Crystal, Case, Functional, Remark, "E_bind(F) referenced to F interstitial 4.7 Å deep in a-Si3N4, E_F = E_V of GaN, positive for binding [eV]", "E_B for F relative to F_i 4.7 Å into a-Si3N4 (E_F at GaN midgap, E_B > 0 bound) [eV]", "Binding energy of F relative to an interstitial F 4.7 Å into the amorphous Si3N4, E_F at the conduction-band minimum of GaN (positive = bound) [eV]"
"interfacial N dangling bond backed by two Si and one Ga, with F added, in Si3N4 on the polar faces of GaN", "1.3 Å into the amorphous Si3N4 from interface 1, the Ga face, (0001), of GaN against Si3N4", DFT-r2SCAN, "one site in one model; the site was built around H, so may be tight; a lower structure may be missing; the passivant doesn't stay bonded at the defect; the defect moves or rebonds away from this site; not checked against measurements", -0.24, -0.28, -0.28